At the HSE06 on r2SCAN geometries level, a Zn atom (bonded to 4 O; 2.96 Å from the defect) at an O vacancy holding two H (charge +2; as one H on metal and a hydroxyl; the missing O was bonded to 2 In and 1 Ga; nearest metals Ga at 1.9 Å, In at 2.0 Å, In at 2.3 Å, Ga at 3.3 Å and Zn at 3.6 Å) in amorphous phase of InGaZnO₄ (3 K/ps quench) (remark: such values missed their lab check; a learned potential made the glass) shows a quadrupole coupling C_Q of ⁶⁷Zn of 32.2 MHz.